Q: What does DFT-r2SCAN give for LiMnCo4Si2 (space group I41/amd)?
A: The formation energy from the elements is -0.4 eV per atom.

Q: What does DFT-r2SCAN give for LiNaCO3 (space group P1)?
A: The formation energy from the elements is -2.0 eV per atom.

Q: What does r2SCAN+U give for MnSrF5 (space group C2/c)?
A: The formation energy from the elements is -3.4 eV per atom.

Task: estimate the DFT-r2SCAN result for Cr5CsSe8 (space group Immm).
Answer: formation energy from the elements -0.9 eV per atom